HfAl₂ (P6/mmm, hexagonal) by GGA-PBEsol → theoretical density 7.450 g cm⁻³, average nearest-neighbor distance 2.691 angstrom, length of lattice vector a 4.415 angstrom, lattice constant c 3.069 angstrom, average nearest-neighbor distance at the 3-coordinate Al site 2.549 angstrom [measured: HfAl2 (P63/mmc): density 7.532 g/cm³ (X-ray)]
NbMo (Pm3̄m, cubic), (1,1) superlattice by GGA-PBEsol → theoretical density 9.618 g cm⁻³, average nearest-neighbor distance 2.767 angstrom, length of lattice vector a 3.195 angstrom, mean bond length at the Mo site for 8-fold coordination 2.767 angstrom, mean bond length at the Nb site for 8-fold coordination 2.767 angstrom
MoZrTiN₃ (I4mm, tetragonal) by GGA-PBEsol → theoretical density 7.362 g cm⁻³, average nearest-neighbor distance 2.108 angstrom, length of lattice vector a 3.090 angstrom, lattice constant c 13.09 angstrom, average nearest-neighbor distance at the 6-coordinate Mo site 2.196 angstrom
Al₄PN₃ (P4̄3m, cubic) by GGA-PBEsol → theoretical density 2.975 g cm⁻³, average nearest-neighbor distance 1.993 angstrom, length of lattice vector a 4.657 angstrom, mean bond length at the P site for 4-fold coordination 2.200 angstrom, mean bond length at the N site for 4-fold coordination 1.963 angstrom